Calculated properties

Compound & Space group & System & Method & Calculated width of the largest electronic gap close to E_F [eV] & Calculated HOMO-LUMO gap [eV] & Maximum site-projected spin moment [μ_B] \\
\hline
InAlS3 & R-3 & Cd substituting for In, 12.5% Cd & HSE06+D3(BJ) & 2.025 & 0.286 & 0.088 \\